DFT results

Hf2N4VZr (#187) by AM05 → density of states N(E) averaged over approximately EF ± 0.2 eV 0.545 states/eV per atom
Cl6MoNa (#148), +3% strain applied along the [0001] axis by LDA → density of states N(E) averaged over approximately EF ± 0.2 eV 0.734 states/eV per atom, spin polarisation in the vicinity of the Fermi level 92.78 %, maximum local spin moment 0.809 Bohr magnetons, E_strain 2.198 meV/atom, uniaxial stress (+ tensile, − compressive) 0.930 GPa
Y3ScPt4 (P4/mmm) by HSE (remark: doubtful) → density of states N(E) averaged over approximately EF ± 0.2 eV 0.406 states/eV per atom
Zr3O (R-3c) by rSCAN → density of states N(E) averaged over approximately EF ± 0.2 eV 0.380 states/eV per atom
NbIr3 (Pm-3m), +2.25% biaxial strain in the (001) plane, other dimensions held by GGA-PBEsol → density of states N(E) averaged over approximately EF ± 0.2 eV 0.425 states/eV per atom, mean Fermi velocity ⟨vF⟩ 5.769 10⁵ m/s, E_strain 34.68 meV/atom, mean in-plane stress σ∥ (positive = tensile) 15.94 GPa
Si7C (P-4m2), -0.8% biaxial strain in the (110) plane by GGA-PBEsol → density of states N(E) averaged over approximately EF ± 0.2 eV 0.061 states/eV per atom, E_strain 1.372 meV/atom, mean in-plane stress σ∥ (positive = tensile) -1.582 GPa
MoNb (#221) by LDA → density of states N(E) averaged over approximately EF ± 0.2 eV 0.570 states/eV per atom, mean Fermi velocity ⟨vF⟩ 8.728 10⁵ m/s
Ag2Ga2La (#139) by HSE12s → density of states N(E) averaged over approximately EF ± 0.2 eV 0.431 states/eV per atom
AlCaCu (#129) by AM05 → density of states N(E) averaged over approximately EF ± 0.2 eV 0.505 states/eV per atom
CaLa2PtSr (#123) by SG4 → density of states N(E) averaged over approximately EF ± 0.2 eV 1.084 states/eV per atom
cobalt digermanide (CoGe2) (#140) by BLYP → density of states N(E) averaged over approximately EF ± 0.2 eV 0.431 states/eV per atom
GaMgNiRu (#216), lattice parameters set to RuNiZnGa values by HISS → density of states N(E) averaged over approximately EF ± 0.2 eV 0.248 states/eV per atom, maximum local spin moment 0.065 Bohr magnetons